Computed values

TiTa$_{3}$Nb$_{2}$N$_{6}$ (space group R32)
functional: hybrid DFT (HSE06)
E$_{f}$: -1.32 eV atom⁻¹

HfCr$_{2}$N (space group P4/nmm)
functional: optB88-vdW
remark: doubtful: it includes the strain energy of another functional's geometry
E$_{f}$: -0.88 eV atom⁻¹

IrAlO$_{4}$ (space group Cmmm)
functional: DFT (PBEsol)
E$_{f}$: -1.73 eV atom⁻¹

Hg$_{2}$ZnTe$_{3}$ (space group Imm2)
functional: mBEEF
E$_{f}$: -0.34 eV atom⁻¹